When a manganese-for-silicon substitution in beta-silicon nitride (P6_3/m, hexagonal) (charge -1, spin 2, about Cs symmetry, nucleus: N with 2 Si at 1.69 to 1.70 Å and 1 Mn at 1.85 Å, 1.85 Å from the atom with the most spin) is calculated with HSE06 hybrid DFT, the ¹⁴N A-tensor eigenvalue of smallest magnitude is -2.68 MHz, the nitrogen-14 hyperfine interaction tensor eigenvalue with the middle absolute value is -4.23 MHz, the principal ¹⁴N hyperfine coupling constant of largest magnitude is -6.68 MHz and the part of the ¹⁴N hyperfine constant a_iso due to core-electron spin polarization is 0.49 MHz. When a phosphorus-for-aluminum substitution in aluminum nitride (charge +1, spin 1/2, about Cs symmetry, nucleus: N with 1 P at 1.75 Å and 3 Al at 1.93 to 1.96 Å, 1.75 Å from the atom with the most spin) is calculated with HSE06 hybrid DFT (remark: this charge is never the stable one), the ¹⁴N A-tensor eigenvalue of smallest magnitude is 46.2 MHz, the nitrogen-14 hyperfine interaction tensor eigenvalue with the middle absolute value is 46.4 MHz, the principal ¹⁴N hyperfine coupling constant of largest magnitude is 55.9 MHz and the part of the ¹⁴N hyperfine constant a_iso due to core-electron spin polarization is -2.09 MHz. When the vacancy–vacancy complex (V_N–V_Ga) in gallium nitride (charge +2, spin 1, about Cs symmetry, nucleus: N with 4 Ga at 1.94 to 1.95 Å, 3.0 Å from the atom with the most spin, mean of 2 alike) is calculated with HSE06 hybrid DFT, the ¹⁴N A-tensor eigenvalue of smallest magnitude is 0.91 MHz, the nitrogen-14 hyperfine interaction tensor eigenvalue with the middle absolute value is 0.92 MHz, the principal ¹⁴N hyperfine coupling constant of largest magnitude is 4.04 MHz and the part of the ¹⁴N hyperfine constant a_iso due to core-electron spin polarization is -0.98 MHz.